At the GW (G₀W₀@PBEsol) level, Ga3P2As (space group P3m1) shows a calculated energy gap of 1.76 eV.
According to SCAN, TiTa (space group R-3m, #166) has a calculated energy gap of 0.00 eV.
According to GGA-PBE, InAl3P2As2 (space group Pmm2, #25) (under 1 GPa) has a calculated energy gap of 1.17 eV.
At the mBJ level, SnSiO3 (space group Amm2) shows a calculated energy gap of 2.09 eV.